Calculated properties

According to hybrid DFT (HSE06), YAg2In4 (space group P4/mmm) has a computed electronic band gap of 0.00 eV.

According to hybrid DFT (HSE06), Sn2Sb2Te5 (space group P-3m1) has a computed electronic band gap of 0.45 eV.

At the GW (G₀W₀@r2SCAN) level, SrGaH5 (space group P21) shows a computed electronic band gap of 4.92 eV.

At the hybrid DFT (HSE06) level, Ag2RhO2F (space group P-3m1) shows a computed electronic band gap of 0.95 eV.